Simulation summary

MnRuSi2 (space group P21); r²SCAN; density of states within about 0.2 eV of the Fermi level 0.268 states/eV per atom; spin polarisation near the Fermi level -43.23 %; largest spin moment on one atom 2.986 μB
orthorhombic CoRuMoSi$_{3}$ (space group Pmm2); r²SCAN; density of states within about 0.2 eV of the Fermi level 0.446 states/eV per atom
VCrMnGe (space group F-43m), -1.2% uniaxial strain along [110]; WC (remark: doubtful); density of states within about 0.2 eV of the Fermi level 0.847 states/eV per atom; mean Fermi velocity 2.007 10⁵ m/s; orbital moment of the most magnetic element 0.013 μB
tetragonal Pt$_{3}$Fe$_{2}$Mo (space group P4/mmm), -0.8% biaxial strain in the (001) plane; OFR2; density of states within about 0.2 eV of the Fermi level 0.652 states/eV per atom; spin polarisation near the Fermi level -13.11 %; largest spin moment on one atom 2.970 μB
V2WNb2 (space group R-3m), on the lattice of V2WMn2; GGA-PBEsol; density of states within about 0.2 eV of the Fermi level 0.918 states/eV per atom; shear modulus (Hill average) 80.62 GPa; Young's modulus (Hill average) 228.0 GPa; elastic constant C11 540.2 GPa; elastic constant C12 383.8 GPa; elastic constant C13 395.6 GPa
tetragonal Ni$_{2}$CoIr$_{5}$ (space group I4/mmm); GGA-PBEsol; density of states within about 0.2 eV of the Fermi level 1.616 states/eV per atom; spin polarisation near the Fermi level -3.87 %; largest spin moment on one atom 1.181 μB; magnetocrystalline anisotropy (positive for an easy axis) 0.031 meV/atom; magnetocrystalline anisotropy per volume (positive for an easy axis) 0.386 MJ/m³; orbital moment of the most magnetic element 0.104 μB
trigonal Ag$_{5}$NiRh$_{4}$ (space group P3m1); HSE06; density of states within about 0.2 eV of the Fermi level 0.423 states/eV per atom; spin polarisation near the Fermi level -16.29 %; largest spin moment on one atom 1.315 μB
rhombohedral Ni$_{2}$PtGe$_{4}$ (space group R-3m); optPBE-vdW; density of states within about 0.2 eV of the Fermi level 0.380 states/eV per atom
Cl (space group I4/mmm); LDA; density of states within about 0.2 eV of the Fermi level 0.393 states/eV per atom; mean Fermi velocity 12.31 10⁵ m/s
orthorhombic Mo$_{6}$Nb (space group Fmmm); LDA; density of states within about 0.2 eV of the Fermi level 0.542 states/eV per atom
trigonal NiCo$_{4}$Pt (space group P3m1); MS-PBEl; density of states within about 0.2 eV of the Fermi level 0.778 states/eV per atom; spin polarisation near the Fermi level -60.85 %; largest spin moment on one atom 1.932 μB
hexagonal Co$_{6}$MoNb (space group P-6m2); GGA-PBEsol; density of states within about 0.2 eV of the Fermi level 0.987 states/eV per atom
tetragonal Ag$_{5}$Ti (space group P4/mmm); GGA-PBEsol; density of states within about 0.2 eV of the Fermi level 0.638 states/eV per atom; spin polarisation near the Fermi level -3.44 %; largest spin moment on one atom 0.487 μB
cubic AuNi$_{3}$O (space group Pm-3m); WC; density of states within about 0.2 eV of the Fermi level 1.070 states/eV per atom; shear modulus (Hill average) 52.88 GPa; Young's modulus (Hill average) 146.3 GPa; elastic constant C11 306.9 GPa; elastic constant C12 161.0 GPa; elastic constant C44 42.55 GPa
CuInO2 (space group C2), on the lattice of CuGaO2; r²SCAN; density of states within about 0.2 eV of the Fermi level 0.154 states/eV per atom
L21 Au$_{2}$MnIn, on the lattice of MgMnAu2; WC; density of states within about 0.2 eV of the Fermi level 0.380 states/eV per atom; mean Fermi velocity 8.367 10⁵ m/s; spin polarisation near the Fermi level -23.30 %; largest spin moment on one atom 3.614 μB